Computed values

Q: What does GGA-PBEsol give for Ru3Pd3Al5In in Cmm2?
A: The density of states within about 0.4 eV of the Fermi level is 0.258 states/eV per atom.

Task: estimate the revTPSS result for Hf4Si5Ge3 in Cm.
Answer: density of states within about 0.4 eV of the Fermi level 0.305 states/eV per atom

Q: What does OFR2 give for TaAg in Cmme?
A: The density of states within about 0.2 eV of the Fermi level is 0.700 states/eV per atom and the mean Fermi velocity is 4.544 10⁵ m/s.

Task: estimate the r²SCAN result for ordered Ta1.5Nb0.5O3 in P-1 (under uniaxial strain of -2.4% in the [100] direction).
Answer: lattice constant a 6.554 Å, lattice constant b 6.747 Å, lattice constant c 6.756 Å, density 8.988 g/cm³, mean distance to the nearest neighbour 2.016 Å and shortest distance from Nb to its first shell of neighbours 2.103 Å